Computed values

When Pd substituting for Cu at the Σ5 (310)[001] symmetric tilt grain boundary in θ-CuAl2 (site of lowest segregation energy, one solute atom per 0.91 nm²) is calculated with r2SCAN meta-GGA, the d_min(Pd-Cu) at the Pd solute is 2.47 Å, the d_min(Pd-Al) at the Pd solute is 2.55 Å, the Q_Bader(Pd solute) is -3.11 e and the Pd solute Voronoi volume is 12.8 Å^3. When Pd impurity at the Sigma 11 (332) symmetric tilt boundary about [1-10] in fcc Cu (site of lowest segregation energy, one solute atom per 1.20 nm²) is calculated with r2SCAN meta-GGA, the d_min(Pd-Cu) at the Pd solute is 2.55 Å, the Q_Bader(Pd solute) is -0.37 e and the Pd solute Voronoi volume is 13.5 Å^3.